First-principles data

Calculations on Cs3KAuCl3 (cesium potassium gold chloride) (space group P4/mmm, tetragonal) with HSE yield a calculated energy gap of 3.59 eV.

With optB86b-vdW, we obtain for intermetallic CaLaNi (space group Cmcm, orthorhombic) a calculated energy gap of 0.00 eV.

Calculations on Ba4Se3Te (space group I4/mmm, tetragonal) (+0.5% strain applied along the [110] axis) with PBE0 yield a calculated energy gap of 3.31 eV.

Calculations on RbLi2BiBr3Cl3 (space group P1) (-0.5% biaxial strain in the (100) plane) with evGW0@r2SCAN yield a calculated energy gap of 5.97 eV.

Calculations on Bi2GeO5 (space group Cmc2_1, orthorhombic) (+3% (001) biaxial strain) with HISS yield a calculated energy gap of 4.46 eV. When Bi2GeO5 (orthorhombic, Cmc21) is measured, the optical gap is 3.35 eV (powder, nanostructure, from absorption edge near 370 nm, nanosheet microflowers, UV-vis diffuse reflectance).

With SCAN, we obtain for MgCd3O4 (magnesium cadmium oxide) (space group P-43m, cubic) a calculated energy gap of 0.79 eV.

Calculations on Y2Se2Te (space group Immm, orthorhombic) with HSE12 yield a calculated energy gap of 2.49 eV.

With HISS, we obtain for MgY3O (magnesium yttrium oxide) (space group Pm-3m, cubic) a calculated energy gap of 0.00 eV.

Calculations on Al4N3Sb (space group Cm, monoclinic) with HSE yield a calculated energy gap of 0.00 eV.

With HISS, we obtain for AgInSeS (space group Pm, monoclinic) (remark: doubtful) a calculated energy gap of 0.43 eV.

With HSE, we obtain for K4OCl2 (space group I4/mmm, tetragonal) a calculated energy gap of 2.18 eV.

With HSE, we obtain for intermetallic TiZrMoIr (space group F-43m, cubic) a calculated energy gap of 0.00 eV.